First-principles data

Task: estimate the r2SCAN+U+rVV10 result for Fe8O9(OH)6 (space group C2).
Answer: density 4.40 g/cm^3 and signed distance to the hull of all other phases (positive above) 54 meV per atom

Task: estimate the r2SCAN+rVV10 result for HfTa2O7 (space group Pnna).
Answer: density 8.97 g/cm^3, signed distance to the hull of all other phases (positive above) 38 meV per atom and cohesive energy (E_coh) 7.64 eV per atom

Task: estimate the r2SCAN+rVV10 result for Cu4WSe5 (space group P-1).
Answer: density 7.30 g/cm^3, signed distance to the hull of all other phases (positive above) 41 meV per atom, cohesive energy (E_coh) 4.12 eV per atom and Fermi-level density of states 0.48 per eV per atom

Q: What does r2SCAN+rVV10 give for LiGdHfO4 (space group Pnnm)?
A: The density is 7.76 g/cm^3, the signed distance to the hull of all other phases (positive above) is 10 meV per atom and the cohesive energy (E_coh) is 6.92 eV per atom.

Task: estimate the r²SCAN result for PbMg2O4 (space group Imma).
Answer: density 6.34 g/cm^3, signed distance to the hull of all other phases (positive above) 25 meV per atom and cohesive energy (E_coh) 4.62 eV per atom

Q: What does r²SCAN give for Ca2CuZnSn2 (space group P3m1)?
A: The density is 5.34 g/cm^3, the signed distance to the hull of all other phases (positive above) is 27 meV per atom, the cohesive energy (E_coh) is 3.19 eV per atom and the Fermi-level density of states is 0.34 per eV per atom.

Q: What does r2SCAN+U give for KSrTiRuO6 (space group F-43m)?
A: The density is 5.19 g/cm^3 and the Fermi-level density of states is 0.032 per eV per atom.

Task: estimate the r²SCAN result for Sr3MgTcO6 (space group R-3c).
Answer: density 5.30 g/cm^3, signed distance to the hull of all other phases (positive above) 26 meV per atom and cohesive energy (E_coh) 5.49 eV per atom